Q: What does MACE-MPA-0+D3(BJ) (machine-learned potential) give for BeCd3O4 (P3m1)?
A: The wavenumber of the lowest-lying optical phonon at the Brillouin zone centre (negative if imaginary) is -226.9 1/cm.

Task: estimate the MACE-MPA-0 (machine-learned potential) result for zincochromite (zinc chromite) ((001)-plane biaxial strain: +2.4%, cell clamped out of plane) (remark: not the ground state).
Answer: wavenumber of the lowest-lying optical phonon at the Brillouin zone centre (negative if imaginary) 149.8 1/cm